PBEsol on rescaled r2SCAN geometries run on Ta (tantalum) (Im-3m), free-standing wire, 1.73 nm across and running along [111],, longitudinal transport at 300 K, 37 atoms per period (remark: not checked against measurements; functionals differ widely on its moments; its moments gain little, and may vanish with more k-points; the k-mesh may miscount a channel) finished: ballistic conductance at -0.2 eV relative to the Fermi level = 23.4 G₀, ballistic conductance at -0.1 eV relative to the Fermi level = 24.5 G₀, ballistic conductance at +0.1 eV relative to the Fermi level = 24.3 G₀, ballistic conductance at +0.2 eV relative to the Fermi level = 25.1 G₀
r2SCAN meta-GGA run on W (tungsten) (Im-3m), free-standing wire, 0.43 nm across and running along [110],, longitudinal transport at 300 K, 4 atoms per period (remark: not checked against measurements) finished: ballistic conductance at -0.2 eV relative to the Fermi level = 3.01 G₀, ballistic conductance at -0.1 eV relative to the Fermi level = 3.00 G₀, ballistic conductance at +0.1 eV relative to the Fermi level = 2.99 G₀, ballistic conductance at +0.2 eV relative to the Fermi level = 2.95 G₀
r2SCAN meta-GGA run on MoP (molybdenum phosphide) (P-6m2), free-standing wire, 0.59 nm across and running along [0001],, 6 atoms per unit cell, composition Mo3P3, T = 300 K, transport along the wire axis (remark: not checked against measurements) finished: conductance in the ballistic limit = 1.01 G₀, ballistic Landauer conductance per cross-sectional area G/A = 0.287 ×10¹⁵ S/m², ratio of ballistic conductance per cross-sectional area to that of the bulk = 0.391, conductivity relative to bulk at the same constant relaxation time = 0.502
PBEsol on rescaled r2SCAN geometries run on Nb (niobium) (Im-3m), free-standing wire, 1.24 nm across and running along [111],, longitudinal transport at 300 K, 19 atoms per period (remark: not checked against measurements; functionals differ widely on its moments) finished: ballistic conductance at -0.2 eV relative to the Fermi level = 16.9 G₀, ballistic conductance at -0.1 eV relative to the Fermi level = 16.5 G₀, ballistic conductance at +0.1 eV relative to the Fermi level = 15.4 G₀, ballistic conductance at +0.2 eV relative to the Fermi level = 15.9 G₀